{"formula": "CrCuPd6", "sg": "P4/mmm", "xc": "PBEsol", "remark": "not the ground state; without LO-TO splitting", "highest-frequency Γ mode without LO–TO splitting [cm-1]": 234}
{"formula": "Ca2O4Pt", "sg": "Cmmm", "case": "under 3 GPa", "xc": "HSE06", "maximum first-shell Pt–neighbour separation r_max [Å]": 2.045, "relative change in volume ΔV/V0 [%]": -2.652}
{"formula": "Mg5CuIn", "sg": "P4/mmm", "xc": "PBEsol", "N(E) within ~0.2 eV of EF [states/eV per atom]": 0.323}
{"formula": "Al5CoTi2", "sg": "P4/mmm", "xc": "PET-OMat-S (machine-learned potential)", "bulk modulus [GPa]": 117}
{"formula": "BeCdHg4Te8Zn2", "sg": "Cm", "case": "under 1 GPa", "xc": "PBEsol", "V/N [A^3/atom]": 30.5}
{"formula": "AuCuI6K2", "sg": "I4/mmm", "xc": "PBEsol", "electron effective mass m* [mₑ]": 0.23}
{"formula": "Mn8Sn", "sg": "I4/mmm", "xc": "PET-OMat-S (machine-learned potential)", "E_form [eV/atom]": 0.05}
{"formula": "AgCd2GaS4", "sg": "Pmn2_1", "case": "(001) plane strained biaxially by -4.5%, remaining dimensions unchanged", "xc": "PBEsol+D3(BJ)", "electron effective mass m* [mₑ]": 0.14}
{"formula": "CrF6", "sg": "R-3", "case": "at 6 GPa", "xc": "HSE06", "theoretical band-gap energy [eV]": 3.02}
{"formula": "magnesium aluminate", "sg": "R3m", "case": "-2.4% [11-20] uniaxial strain", "xc": "PET-OMat-S (machine-learned potential)", "energy relative to the unstrained structure [meV atom⁻¹]": 4.856, "σ_uniaxial (tensile > 0) [GPa]": -6.747}
{"formula": "PSbSe", "sg": "P4/nmm", "xc": "r2SCAN", "remark": "doubtful: it includes the strain energy of another functional's geometry", "E_form [eV/atom]": 0.22}
{"formula": "K2LiScBr6", "sg": "I4/m", "xc": "LDA", "V/N [A^3/atom]": 26.8}